Formula, Case, Theory, Remark, Impurity segregation energy with respect to a substitutional lattice site in bulk CoSi (negative if bound) [eV]
Ru substituting for Co at the B20 CoSi(001)/O-terminated α-quartz SiO2(0001) coincidence interface, "solute occupying the most open Co site, one per 1.54 nm², surface cells matched 8:7, rotated by 0°, SiO2 strained 2.9% and 1.8%", r²SCAN, "not checked against measurements; an idealized interface, with no sites tried inside the SiO2; the partner has distorted; r2SCAN probably overstates its magnetism; the host has moments that may be an artifact; the interface was relaxed in a higher electronic state", -0.24